compound, space group, method, formation enthalpy [eV per atom]
Ca3TeO6, P21/c, r²SCAN+rVV10, -2.69
InGa7N8, Cm, r²SCAN+rVV10, -0.61
CaScPt2, P4/mmm, r²SCAN, -1.16
ordered Zr0.25Ti0.75, #194, GGA-PBEsol, 0.04
MgNiGe2O6, #15, r²SCAN+U, -2.05
PSe, #60, r²SCAN+D4, -0.01
Rb3BP2, #15, r²SCAN+rVV10, -0.54
Mg16W7TeO40, #42, r²SCANh, -2.58
DyFeCo3Ga, #66, r²SCAN, -0.22
PbTi2SnO6, P4mm, r²SCAN, -2.51
Sc6GeS3, #12, r²SCAN, -1.42
Sr2MgTeO6, C2/m, r²SCANh, -2.55
ordered Hg0.25Zn0.75S, #31, r²SCAN+rVV10, -0.77
Hf2ZrSb, #82, r²SCAN, -0.50
Cu2CdSnSeS3, #8, HSE06+D3, -0.50
CaRh3Ge2, P6/mmm, r²SCAN, -0.76
Sr2IrZn, #38, r²SCAN+rVV10, -0.26
Rh2ZrGa, I4/mmm, r²SCAN, -0.94
Nb3Sb2Te5, #217, r²SCAN+rVV10, -0.49
La3AlC3, #14, r²SCAN, -0.19
SrBiO2(NO3), Cm, r²SCAN, -1.50
LiNi2Cu3, #166, r²SCAN, 0.01
Eu3Pt13B2, P6/mmm, r²SCAN+rVV10, -0.70
Ti2TaSi2, P4/mbm, r²SCAN, -0.79